Q: What does DFT-r2SCAN give for zirconium germanate (ZrGeO4) [I4_1md, no. 109] (with the lattice vectors of ZrPbO4)?
A: The lowest Γ-point phonon frequency excluding acoustic modes (imaginary reported as negative) is -249.3 cm-1.

Task: estimate the PET-OMat-S (machine-learned potential) result for La5Ag [P4/mmm] (+3% biaxial strain in the (110) plane, other dimensions held).
Answer: lowest Γ-point phonon frequency excluding acoustic modes (imaginary reported as negative) 38.10 cm-1

Task: estimate the PET-MAD-S 1.6 (machine-learned potential) result for Ca2AsCl [P4/mmm, no. 123].
Answer: lowest Γ-point phonon frequency excluding acoustic modes (imaginary reported as negative) 89.97 cm-1

Task: estimate the PET-OMat-S (machine-learned potential) result for Li2AlRhO4 [P2/m].
Answer: lowest Γ-point phonon frequency excluding acoustic modes (imaginary reported as negative) 139.5 cm-1

Q: What does PET-MAD-S 1.6 (machine-learned potential) give for Cr6S [P-31m, no. 162]?
A: The lowest Γ-point phonon frequency excluding acoustic modes (imaginary reported as negative) is 115.2 cm-1.

Q: What does MACE-MPA-0 (machine-learned potential) give for Cu2HgSnTe4 [I-42m] (+1.5% shear strain between [110] and [001])?
A: The lowest Γ-point phonon frequency excluding acoustic modes (imaginary reported as negative) is 38.73 cm-1.

Task: estimate the CHGNet 0.3.0 (machine-learned potential) result for GaMnF6 [R-3, no. 148].
Answer: lowest Γ-point phonon frequency excluding acoustic modes (imaginary reported as negative) -363.9 cm-1

Q: What does DFT-HSE06 give for nickel stannate (NiSnO3) [R-3, no. 148]?
A: The lowest Γ-point phonon frequency excluding acoustic modes (imaginary reported as negative) is 149.9 cm-1.

Q: What does DFT-PBEsol give for GaPS2Se2 [P1, no. 1]?
A: The lowest Γ-point phonon frequency excluding acoustic modes (imaginary reported as negative) is 65.68 cm-1, the relative permittivity ε_r (electronic contribution, averaged over directions) is 6.928 and the mean long-wavelength refractive index is 2.632.

Q: What does PET-OMAD-S+D3(BJ) (machine-learned potential) give for ZnYPS [R-3m, no. 166]?
A: The lowest Γ-point phonon frequency excluding acoustic modes (imaginary reported as negative) is 47.97 cm-1.

Q: What does DFT-HSE06 give for TaPt [Pmma] (-1% uniaxial strain along [001])?
A: The lowest Γ-point phonon frequency excluding acoustic modes (imaginary reported as negative) is 49.92 cm-1.

Task: estimate the DFT-PBEsol result for half-Heusler HfPtGe [F-43m].
Answer: lowest Γ-point phonon frequency excluding acoustic modes (imaginary reported as negative) 173.3 cm-1 and linear birefringence (e-ray index minus o-ray index) 0.000

Task: estimate the DFT-HSE06 result for AlInYLa [F-43m, no. 216] (with the lattice vectors of LaYInZn).
Answer: lowest Γ-point phonon frequency excluding acoustic modes (imaginary reported as negative) 126.1 cm-1

Q: What does PET-OMat-S (machine-learned potential) give for thallium bismuth selenide (TlBiSe2) [R3m, no. 160]?
A: The lowest Γ-point phonon frequency excluding acoustic modes (imaginary reported as negative) is 35.24 cm-1.

Task: estimate the HSE06+D3(BJ) result for iodyl fluoride (IO2F) [Cc, no. 9] (+2% (010) biaxial strain) (remark: doubtful: it relaxed to a cell whose proportions differ from the given one's by over 8%).
Answer: lowest Γ-point phonon frequency excluding acoustic modes (imaginary reported as negative) 84.84 cm-1

Q: What does DFT-r2SCAN give for RhLiF4 [Cmmm, no. 65] (-1.2% uniaxial deformation along [010])?
A: The lowest Γ-point phonon frequency excluding acoustic modes (imaginary reported as negative) is 56.38 cm-1.